Simulation summary

Formula, Case, Functional, Remark, a_iso(¹¹⁵In) [MHz], ¹¹⁵In A-tensor principal value (smallest by absolute value) [MHz], ¹¹⁵In A-tensor principal value (middle by absolute value) [MHz], ¹¹⁵In HFCC (largest-magnitude principal component) [MHz]
a-InGaZnO4, "In atom (neighbours O at 2.05, 2.15, 2.16, 2.26, 2.26 and 2.29 Å; nearest metal Ga at 3.04 Å; 4.52 Å from the defect) at an O vacancy (charge +1; the missing O was bonded to 1 In, 1 Ga and 1 Zn; nearest metals Ga at 1.8 Å, In at 2.1 Å, Zn at 2.7 Å, Zn at 3.0 Å and Ga at 3.4 Å)", HSE06 on r²SCAN geometries, not checked against measurements; a learned potential made the glass; this method's Ga and In couplings were 30 to 70% too small in two measured radicals; the isotropic part lacks core polarization; this form is never the stable one in HSE06, 55.8, 55.2, 55.4, 56.7
"In-Ga-Zn oxide (amorphous, 1:3:6 metal atomic ratio)", "In atom (neighbours O at 2.09, 2.09, 2.16, 2.24, 2.24 and 2.29 Å; nearest metal Ga at 3.02 Å; 4.97 Å from the defect) at an O vacancy holding one H (charge 0; as H on metal; the missing O was bonded to 1 Ga and 2 Zn; nearest metals Ga at 1.7 Å, Zn at 1.8 Å, Zn at 2.2 Å, Zn at 2.6 Å and Ga at 3.2 Å)", LAK on r²SCAN geometries, not checked against measurements; a learned potential made the glass; the isotropic part lacks core polarization; this form is never the stable one in HSE06, 85.0, 82.0, 82.0, 90.0
a-InGaO (In:Ga = 1:1), "In atom (neighbours O at 2.07, 2.15, 2.16, 2.19 and 2.30 Å; nearest metal Ga at 3.08 Å; 4.47 Å from the defect) at interstitial H (charge 0; as H on metal; nearest metals Ga at 1.9 Å, Ga at 2.5 Å, In at 2.7 Å, Ga at 2.7 Å and In at 2.7 Å)", HSE06 on r²SCAN geometries, a learned potential made the glass; this method's Ga and In couplings were 30 to 70% too small in two measured radicals; the isotropic part lacks core polarization; this form is never the stable one in HSE06, 68.5, 64.0, 64.1, 77.3
"In-Ga-Zn oxide (amorphous, 1:1:4 metal atomic ratio)", "In atom (neighbours O at 2.09, 2.13, 2.13, 2.14 and 2.18 Å; nearest metal Zn at 3.02 Å; 2.79 Å from the defect) at interstitial H (charge 0; as H on metal; nearest metals Zn at 1.7 Å, In at 2.0 Å, Zn at 2.7 Å, In at 2.8 Å and Zn at 3.2 Å)", r²SCAN, a learned potential made the glass; the structure isn't a minimum in HSE06; this method's Ga and In couplings were 30 to 70% too small in two measured radicals; the isotropic part lacks core polarization; this form is never the stable one in HSE06, -44.6, -43.4, -45.1, -45.4
amorphous In-Ga-Zn oxide (In:Ga:Zn = 2:1:2), "In atom (neighbours O at 2.05, 2.07, 2.11 and 2.12 Å; nearest metal Zn at 2.95 Å; 2.16 Å from the defect) at an O vacancy (charge +1; the missing O was bonded to 3 In; nearest metals In at 2.1 Å, In at 2.2 Å, In at 2.6 Å, In at 3.3 Å and Zn at 3.5 Å)", LAK on r²SCAN geometries, not checked against measurements; a learned potential made the glass; the isotropic part lacks core polarization; this form is never the stable one in HSE06, 351, 333, 335, 385
a-InGaO (In:Ga = 1:2), "In atom (neighbours O at 2.02, 2.08, 2.15, 2.16 and 2.24 Å; nearest metal Ga at 3.35 Å; 3.83 Å from the defect) at an O vacancy (charge +1; the missing O was bonded to 1 In and 2 Ga; nearest metals Ga at 1.5 Å, Ga at 2.1 Å, In at 2.2 Å, Ga at 3.4 Å and Ga at 3.4 Å)", LAK on r²SCAN geometries, not checked against measurements; a learned potential made the glass; the isotropic part lacks core polarization; this form is never the stable one in HSE06, -15.6, -15.3, -15.6, -15.9
a-InZnO (In:Zn = 5:1), "In atom (neighbours O at 2.14, 2.17, 2.30 and 2.33 Å; nearest metal Zn at 2.86 Å; 2.98 Å from the defect) with the most spin in its sphere at an O vacancy (charge +1; the missing O was bonded to 3 In; nearest metals In at 2.3 Å, In at 2.4 Å, In at 2.8 Å, In at 3.0 Å and In at 3.2 Å)", HSE06 on r²SCAN geometries, not checked against measurements; a learned potential made the glass; it may ionize in a larger cell; this method's Ga and In couplings were 30 to 70% too small in two measured radicals; the isotropic part lacks core polarization; this form is never the stable one in HSE06, 4497, 4432, 4433, 4627
"In-Ga-Zn oxide (amorphous, 1:2:1 metal atomic ratio)", "In atom (neighbours O at 2.10, 2.10, 2.11, 2.16 and 2.28 Å; nearest metal Zn at 2.91 Å; 2.39 Å from the defect) at an O vacancy (charge +1; the missing O was bonded to 1 In, 2 Ga and 1 Zn; nearest metals Ga at 1.8 Å, In at 2.4 Å, Ga at 2.4 Å, Zn at 2.4 Å and Ga at 3.5 Å)", LAK on r²SCAN geometries, not checked against measurements; a learned potential made the glass; the isotropic part lacks core polarization; this form is never the stable one in HSE06, 76.0, 68.0, 69.0, 91.0
"In-Ga-Zn oxide (amorphous, 2:1:3 metal atomic ratio)", "In atom (neighbours O at 2.07, 2.18, 2.19, 2.19, 2.32 and 2.52 Å; nearest metal Zn at 2.98 Å; 4.1 Å from the defect) at an O vacancy (charge +1; the missing O was bonded to 1 Ga and 2 Zn; nearest metals Ga at 1.7 Å, Zn at 2.0 Å, Zn at 2.1 Å, Zn at 3.0 Å and Ga at 3.5 Å)", r²SCAN, not checked against measurements; a learned potential made the glass; this method's Ga and In couplings were 30 to 70% too small in two measured radicals; the isotropic part lacks core polarization; this form is never the stable one in HSE06, 67.2, 66.2, 66.4, 69.1
"In-Ga-Zn oxide (amorphous, 2:3:1 metal atomic ratio)", "In atom (neighbours O at 2.07, 2.08, 2.18, 2.27 and 2.29 Å; nearest metal In at 3.12 Å; 4.51 Å from the defect) at an O vacancy (charge +1; the missing O was bonded to 3 In; nearest metals In at 2.0 Å, In at 2.1 Å, In at 2.5 Å, Zn at 3.4 Å and Ga at 3.5 Å)", LAK on r²SCAN geometries, not checked against measurements; a learned potential made the glass; the isotropic part lacks core polarization; this form is never the stable one in HSE06, 130, 128, 128, 133
a-InZnO (In:Zn = 1:2), "In atom (neighbours O at 2.10, 2.10, 2.12, 2.13, 2.37 and 2.52 Å; nearest metal In at 3.05 Å; 4.2 Å from the defect) at an O vacancy (charge +1; the missing O was bonded to 2 In and 2 Zn; nearest metals In at 1.8 Å, Zn at 2.0 Å, In at 2.6 Å, Zn at 3.0 Å and Zn at 3.0 Å)", HSE06 on r²SCAN geometries, not checked against measurements; a learned potential made the glass; this method's Ga and In couplings were 30 to 70% too small in two measured radicals; the isotropic part lacks core polarization; this form is never the stable one in HSE06, 16.5, 15.1, 15.6, 18.7
"In-Ga-Zn oxide (amorphous, 5:1:3 metal atomic ratio)", "In atom (neighbours O at 2.05, 2.13, 2.20, 2.21 and 2.37 Å; H at 2.20 Å; nearest metal In at 3.09 Å; 2.2 Å from the defect) at interstitial H (charge 0; as H on metal; nearest metals Zn at 1.7 Å, In at 2.2 Å, Zn at 2.6 Å, Ga at 3.0 Å and Ga at 3.2 Å)", HSE06 on r²SCAN geometries, a learned potential made the glass; the structure isn't a minimum in HSE06; this method's Ga and In couplings were 30 to 70% too small in two measured radicals; the isotropic part lacks core polarization; this form is never the stable one in HSE06, -143, -123, -153, -154